InCu4Sn (F-43m), on the lattice of AgCu4Sn; MVS; density of states within about 0.2 eV of the Fermi energy 0.256 states/eV per atom
Ta2Pd (P4/nmm), shear strain of +1.5% between the [001] and [100] directions; DFT (r2SCAN); min. optical phonon freq. at Γ (imag. as negative) 80.36 cm-1